Simulation summary

harmonic transition-state theory on r2SCAN+rVV10//rev-vdW-DF2 predicts that cyclo[CCH2CH2CHCHCH2CH2CH]_ad + O_ad → cyclo[CCCH2CH2CHCHCH2CH2]_ad + OH_ad on the (0001) surface of Ru (remark: the same calculation in rev-vdW-DF2 missed its lab check on barriers) has a base-10 logarithm of the per-site forward rate constant in s⁻¹ at 200 °C and unit coverages of 1.1, a base-10 logarithm of the per-site forward rate constant in s⁻¹ at 300 °C and unit coverages of 3.3, a base-10 logarithm of the per-site forward rate constant in s⁻¹ at 400 °C and unit coverages of 4.8 and a lg(k_rev/s⁻¹) at 300 °C, site-normalised, unit coverages of 4.7.
transition-state theory on r2SCAN+rVV10 predicts that the reaction MoO2Cl2 → MoOCl2* + O* at a full inhibitor layer of butanal (bound by butanal → C4H7O* + H*; 3.8 per nm²) on bare C54-TiSi2(001) (1.57 nm² cell, gas at 10 Pa) (remark: not checked against measurements; other bonds change too; the inhibitors move aside, over an unknown barrier; the product can fall back, so it assumes a further step that takes 1 s; the slab has a lower form; with estimated vibrations) has a log₁₀ of the net reaction rate per surface site (s⁻¹) at 250 °C, side reactions ignored of 4.2, a log₁₀ of the net reaction rate per surface site (s⁻¹) at 400 °C, side reactions ignored of 4.1 and a log₁₀ of the net reaction rate per surface site (s⁻¹) at 550 °C, side reactions ignored of 1.3.
r2SCAN gives a freestanding 3.1 nm thick membrane with (111) surface orientation, made of Au in No. 225 (13 monolayers, 300 K, transport along [1-21]) (remark: not checked against measurements) a ballistic conductance per unit width at E − EF = -0.2 eV of 32.4 G₀/nm, a ballistic conductance per unit width at E − EF = -0.1 eV of 32.8 G₀/nm, a ballistic conductance per unit width at E − EF = +0.1 eV of 33.6 G₀/nm and a ballistic conductance per unit width at E − EF = +0.2 eV of 34.0 G₀/nm.
ωB97M-V/C-PCM//B3LYP-D4 predicts that the aqueous cleavage of the Si-N bond of Si(NHSiH3)2(OH)-NHSiH3 (a cluster model of silicon nitride) by water (helped by H2PO4⁻) (3 further explicit waters, etchant at 1 mol/L, associative path) (remark: this method missed its lab check; in ωB97M-V/SMD it lies below a neighboring minimum, so is no barrier from that side) has a Gibbs free energy change from the isolated reactants to transition state 3 (silicon–nitrogen bond scission) at 25 °C of 36.4 kJ/mol.
rev-vdW-DF2 gives MoO(NH3) adsorbed on Mo/N-terminated β-Mo2N(001) a total net Bader charge summed over the adsorbate atoms of -0.20 e, a Δφ on adsorption at 1.08 nm² per adsorbate of -0.77 eV and a largest harmonic frequency of the adsorbed species of 3423 cm⁻¹.
B2GP-PLYP-D3(BJ)//ωB97X-D3(BJ) gives the gas-phase dissociative ionization e⁻ + GaMe(OtBu) → GaMe⁺ + OtBu + 2 e⁻ (remark: not checked against measurements) a reaction threshold energy from thermochemistry at 0 K of 10.28 eV.
transition-state theory on rev-vdW-DF2//r2SCAN+rVV10 gives HfCl4 adsorbed on a full inhibitor layer of trimethoxy(propyl)silane (bound by Si(nPr)(OMe)3 → SiC5H13O2* + CH2O* + ½ H2; 2.0 per nm²) on clean Mo(110) surface (cell footprint 1.54 nm²) (remark: not checked against measurements; it binds more strongly between the inhibitors; with estimated vibrations) a common logarithm of k_des in s⁻¹ for the molecularly adsorbed species leaving intact at 150 °C of 12.7.
ωB97M-V/SMD//B3LYP-D4 with no outer waters predicts that the CoCl5(H2O)²⁻ ion in water solution (octahedral, S = 0) (remark: a closed shell was kept, though an open one is lower; a species may have a lower form) has a q_IAO(Co) of 1.17 e, a mean q_IAO per Cl ligand of -0.66 e, an OH2 ligand group charge from intrinsic atomic orbital analysis of 0.11 e and a maximum hydrogen IAO charge of 0.416 e.
ωB97X-D3(BJ) gives the product-side complex on the gas-phase ligand-exchange pathway from TaF5 + SiH2I2 to TaF4I + SiH2FI (spin-zero state) an entropy difference ΔS vs. free reactants (298 K, 1 bar) of -155.6 J/(mol K) and a Hirshfeld group charge Q of the atoms originating from the first reactant of -0.11 e.
r2SCAN+rVV10//rev-vdW-DF2 predicts that the reaction Rh(acac)(cod)* → Rh(cod)* + acac* on Rh(111) precovered with 1.3 acac per nm² (1.57 nm² cell, acac: acetylacetonate, cod: 1,5-cyclooctadiene) (remark: the same calculation in rev-vdW-DF2 missed its lab check on clean surfaces' barriers; the slab's lower magnetic state isn't used; the clean surface's value is doubtful) has a difference in gas-referenced transition-state energy between the covered and clean surfaces (covered − clean) of 0.40 eV.
r2SCAN+rVV10 predicts that polar orthorhombic (Pca21) HfO2 with 12.5% Ce on the cation sites, the dopants clustered on neighbouring sites (mechanically free, Hf28Ce4O64 cell, monodomain, long axis as 1, polarization as 3, sign of P taken from the fluorite reference) (remark: not checked against measurements) has a C11 of 374 GPa, a C22 of 400 GPa, a C33 of 390 GPa, a C23 of 138 GPa, a C13 of 121 GPa and a C12 of 152 GPa.
transition-state theory on r2SCAN+rVV10 predicts that bis(ethylcyclopentadienyl)ruthenium adsorbed on a full inhibitor layer of butylphosphonic acid (bound by BuPO3H2 + H* → PC4H10O3* + H2; 5.1 per nm²) on Si(100)-(2×1):H with one H per dimer atom (10 Pa gas pressure, 1.18 nm² cell) (remark: not checked against measurements; with estimated vibrations) has a log10 of the fractional coverage of physisorbed or chemisorbed intact molecules in equilibrium with the gas at 250 °C, not counting reactions of -9.3.
r2SCAN+rVV10 with HSE06 band edges predicts that interstitial C in alpha-As2Te3 in C2/m (remark: a further charge may be stable; a charge may not be stable; a lower state may be missing; this method missed its lab check) has a most positive stable charge state of 4 e.
ωB97M(2)//PBE0-D3(BJ) gives the gas-phase reaction Cu(hfac)(vtms) + H2 → CuH(vtms) + Hhfac (hfac: hexafluoroacetylacetonato, vtms: vinyltrimethylsilane) (remark: not checked against measurements) a molar enthalpy of reaction, Δ_rH_m, at 298 K of 176.5 kJ/mol.
ωB97M-V//ωB97X-D3(BJ) gives the gas-phase dissociative electron attachment e⁻ + SeMe(iPr) → Se(iPr)⁻ + CH3 (remark: not checked against measurements) a reaction threshold energy from thermochemistry at 0 K of 0.81 eV.
r2SCAN gives interstitial Ru in Ta3N5 in Cmcm (remark: the spin is unsure; a lower state may be missing) a local magnetic moment on the Ru atom in charge state +5, within its PAW sphere of 0.55 Bohr magnetons and a local magnetic moment on the Ru atom in charge state +1, within its PAW sphere of 0.83 Bohr magnetons.